hexagonal Fe4YB [P6/mmm, #191] was studied in r2SCAN, where its Im ε_inter at ħω = 3 eV equals 14 and its Im ε_inter at ħω = 5 eV equals 6.4.